Computed values

| Formula | Symmetry | Theory | Formation energy [eV per atom] | expt. |
|---|---|---|---|---|
| Mn5Si3-type Zr5Si3 | P63/mcm, #193 | DFT (r2SCAN) | -0.87 | formation enthalpy = -146.7 kcal/mol (298 K) |
| cubic Ni3CoS4 (nickel cobalt sulfide) | P-43m, #215 | DFT (r2SCAN) | -0.41 | - |
| orthorhombic La3Al2Ge2 (lanthanum aluminum germanide) | Immm, #71 | DFT (r2SCAN) | -0.81 | - |
| tetragonal intermetallic La2MgCu4Al3 | P-4m2, #115 | DFT (r2SCAN) | -0.33 | - |
| monoclinic CuCaP4O12 | C2/c, #15 | DFT (r2SCAN) | -2.34 | - |
| HfPdSn | P63mc | DFT (r2SCAN) | -0.67 | - |
| monoclinic intermetallic La3In2Al2 | C2/m, #12 | DFT (r2SCAN) | -0.56 | - |
| TaNbNiP | P21/m | DFT (r2SCAN) | -0.77 | - |
| monoclinic Ba6Y2Ga4O15 (barium yttrium gallium oxide) | P2/c, #13 | DFT (r2SCAN) | -2.89 | - |
| rhombohedral FeZr3F15 (iron zirconium fluoride) | R-3c, #167 | r2SCAN+U | -3.76 | - |
| Li2AcBS4 | I-42m | DFT (r2SCAN) | -1.54 | - |
| orthorhombic BiMn2PtO8 (bismuth manganese platinum oxide) | Cmmm, #65 | r2SCAN+U | -1.34 | - |
| rhombohedral AgBiIn4Se8 (silver bismuth indium selenide) | R3m, #160 | r2SCAN+rVV10 | -0.56 | - |
| triclinic Ti2MgSi4O12 | P1, #1 | r2SCAN+U | -3.12 | - |
| tetragonal intermetallic FeCo3 | P4/mmm, #123 | DFT (r2SCAN) | -0.11 | - |
| hexagonal intermetallic Mg3Pt3Al2 | P63/mcm, #193 | DFT (r2SCAN) | -0.85 | - |